Calculated properties

[PBEsol+D3(BJ)] beta-CsBiS2 (space group P21/c), (001) surface, 7.2 Å film: electron affinity = 2.31 eV
[HISS] SSeW (space group Pnma, No. 62), nanosheet, 3 ML: electron affinity = 3.69 eV
[r²SCAN] rhombohedral BaBiO3 (space group R-3), (10-10) surface, 7.1 Å film: electron affinity = 3.89 eV
[TM] vacancy-ordered double perovskite Cl₆K₂Ti (space group Fm3̄m, No. 225), (111) facet, d_slab = 16.9 Å: electron affinity = 4.47 eV